Within HSE06, AlRh<sub>3</sub> in I4/mmm, tetragonal (constrained to the Ag<sub>3</sub>Al lattice) is found to have a calculated bandgap of 0.00 eV.

CaZnSn in P4/nmm was studied in PBEsol, where its elastic tensor component C<sub>33</sub> equals 81.54 GPa, its elastic tensor component C<sub>44</sub> equals 23.01 GPa, its free-carrier plasma energy averaged over all directions equals 2.787 eV, its free-carrier plasma energy in the ab plane equals 3.189 eV, its intraband plasma frequency ω<sub>p</sub> (E ∥ c) equals 1.723 eV and its directionally averaged resistivity–mean free path product equals 35.48 10⁻¹⁶ Ω m².

Within LDA, CuInSb in F-43m, cubic is found to have a cell volume per atom of 21.0 A^3/atom.

Within AM05, Nb<sub>2</sub>O<sub>6</sub>Pb in C2/m, monoclinic ((001) in-plane biaxial strain of +3%) is found to have a calculated bandgap of 2.33 eV.

HRhS2 in Pmn21 (+1% biaxial strain in the (010) plane) was studied in DD-RSH-CAM, where its calculated smallest direct gap equals 1.742 eV.

Mg2HfZr7Zn2 in I4mm was studied in vdW-DF2, where its cell volume per atom equals 22.8 A^3/atom.

Within HSE06, MnP-type GeNi (+1% [001] uniaxial strain) is found to have a wavenumber of the lowest-lying optical phonon at the Brillouin zone centre (negative if imaginary) of 108.0 cm⁻¹.

AgGa<sub>2</sub>LiTe<sub>4</sub> in I-4, tetragonal (uniaxially strained by +3.6% along [110], zero transverse strain) was studied in HSE06, where its wavenumber of the lowest-lying optical phonon at the Brillouin zone centre (negative if imaginary) equals 40.29 cm⁻¹.